Ce3 Si4 Zn4 in Immm, orthorhombic
functional: r2SCAN
enthalpy of formation: -0.60 eV atom⁻¹

Al1 Si1 Te1 in R-3m, rhombohedral
functional: optB86b-vdW
enthalpy of formation: -0.24 eV atom⁻¹